compound, system, theory, remark, result
"1.3×10²¹ cm⁻³ Se-doped SiC (polytype 4H, P63mc, Si-site dopant fraction 2.78%)", "periodically repeated neutral dopants, k site coordinated by 4 C, r2SCAN lattice constants of the pristine host, site symmetry 3m, no SOC", LAK on r2SCAN geometries, "not checked against measurements; another form is close in energy, and other methods may prefer it", calculated average energy of the dopant-induced band in the gap above Ev 2.22 eV; calculated lower edge of the impurity band (IB) in the bandgap relative to EV 1.75 eV; calculated energy above the VBM of the top of the impurity band in the bandgap 2.61 eV; electron occupancy of the impurity band in the bandgap 100 %; Se site-projected character of the impurity band (IB) within the bandgap 22 %; projection of the in-gap impurity band onto the atoms adjacent to Se 46 %
InGaZnO4 (R3m) containing 1.4×10²¹ cm⁻³ of B_Ga defects (11.1% of Ga sites), "layered Ga/Zn ordering, periodically repeated neutral impurities of Cs symmetry, r2SCAN lattice of the pure host crystal, spin-orbit coupling not included", LAK on r2SCAN geometries, "not checked against measurements; another form is close in energy, and other methods may prefer it; the valence band edge is ill-defined", calculated average energy of the dopant-induced band in the gap above Ev 0.22 eV; calculated lower edge of the impurity band (IB) in the bandgap relative to EV 0.13 eV; calculated energy above the VBM of the top of the impurity band in the bandgap 0.31 eV; electron occupancy of the impurity band in the bandgap 100 %; B site-projected character of the impurity band (IB) within the bandgap 0.0 %; projection of the in-gap impurity band onto the atoms adjacent to B 30 %